Computed values

At the HISS level, O substituted for the threefold N of a dangling bond backed by two Si and one Ga, near the interface of Si3N4 with the polar faces of Al0.25Ga0.75N (1.1 Å into the amorphous Si3N4 from interface 1, the metal face, (0001), of Al0.25Ga0.75N against Si3N4) (remark: one site in one model; not checked against measurements) shows a reaction energy for passivation exchanging atoms with gas-phase O2 and N2, Fermi level at mid-gap of Al0.25Ga0.75N, exothermic negative of -4.07 eV.